| formula | symmetry | method | remark | decomposition energy for Zn(s) release [eV per Zn atom] |
|---|---|---|---|---|
| SrPtZn4 | P-6m2 | r2SCAN | the crystal is unstable | 0.10 |